Computed values

clean Ru(0001), one impact of a neutral 25 eV Kr atom, normal incidence, impact line 0.77 Å from a top Ru atom and 1.30 Å from another Ru atom 2.0 Å below the top, slab at 0 K
functional: r²SCAN molecular dynamics
remark: one trajectory, not a mean
kinetic energy of the remaining atoms at the end of the simulation (580 fs): 4.83 eV
ΔPE at the last time step (580 fs): 5.72 eV
energy transferred to the surrounding solid, modelled by damping, over the full 580 fs trajectory: 9.51 eV

TiN(100) surface without adsorbates, one impact of a neutral 25 eV Cl atom, incident along the normal, aimed at a point 0.1 Å from the highest Ti atom, on a line that passes 0.10 Å from Ti 0.2 Å below the top and 0.10 Å from N 2.2 Å below the top, slab at 0 K
functional: r²SCAN molecular dynamics
remark: one trajectory, not a mean
kinetic energy of the remaining atoms at the end of the simulation (228 fs): 8.50 eV
ΔPE at the last time step (228 fs): 8.07 eV
energy transferred to the surrounding solid, modelled by damping, over the full 228 fs trajectory: 6.65 eV

initially bare Cu(111), after adding 9.1 Cl per nm², one impact of a neutral 15 eV Ar atom, incident along the normal, on a line that passes 0.84 Å from Cl 1.6 Å above the top and 0.17 Å from Cu 0.4 Å below the top, slab at 0 K
functional: r²SCAN molecular dynamics
remark: the total energy wasn't well conserved; the adsorbed layer starts crowded, so much of this may come from its strain's release; one trajectory, not a mean
kinetic energy of the remaining atoms at the end of the simulation (543 fs): 3.26 eV
ΔPE at the last time step (543 fs): 2.71 eV
energy transferred to the surrounding solid, modelled by damping, over the full 543 fs trajectory: 8.07 eV

α-quartz SiO2(0001) with 9.7 geminal silanols per nm², one impact of a neutral 25 eV Ar atom, incident along the normal, on a line that passes 1.53 Å from O at the top and 1.77 Å from H 0.1 Å below the top, slab at 0 K
functional: r²SCAN molecular dynamics
remark: the total energy wasn't well conserved; one trajectory, not a mean
kinetic energy of the remaining atoms at the end of the simulation (345 fs): 5.81 eV
ΔPE at the last time step (345 fs): 7.92 eV
energy transferred to the surrounding solid, modelled by damping, over the full 345 fs trajectory: 9.72 eV

Si(100)-(2×1), with one F on each dimer atom, one impact of a neutral 25 eV Ne atom, incident along the normal, aimed at a point 0.1 Å from the highest Si atom, on a line that passes 0.59 Å from F 1.5 Å above the top and 0.10 Å from Si at the top, slab at 0 K
functional: r²SCAN molecular dynamics
remark: one trajectory, not a mean
kinetic energy of the remaining atoms at the end of the simulation (447 fs): 5.61 eV
ΔPE at the last time step (447 fs): 8.45 eV
energy transferred to the surrounding solid, modelled by damping, over the full 447 fs trajectory: 9.73 eV

Si0.5Ge0.5(100)-(2×1), with one Cl on each dimer atom, one impact of a neutral 50 eV Ar atom, incident along the normal, on a line that passes 1.58 Å from Cl 1.9 Å above the top and 1.82 Å from Si 2.5 Å below the top, slab at 0 K
functional: r²SCAN molecular dynamics
remark: the slab is thin for this impact; one trajectory, not a mean
kinetic energy of the remaining atoms at the end of the simulation (574 fs): 7.94 eV
ΔPE at the last time step (574 fs): 22.68 eV
energy transferred to the surrounding solid, modelled by damping, over the full 574 fs trajectory: 19.52 eV